First-principles data

| crystal | space group | theory | formation energy [eV per atom] |
|---|---|---|---|
| Ca₂CdAs₂ | Cmc2₁ | SevenNet-l3i5 (machine-learned potential) | -0.94 |
| Al₂CS | I4̄2d | PET-OMat-S+D3(BJ) (machine-learned potential) | -0.63 |
| D1a WNi₄ | - | DFT-r2SCAN | -0.06 |
| V2Co3Ni | C2 | DFT-PBEsol | -0.14 |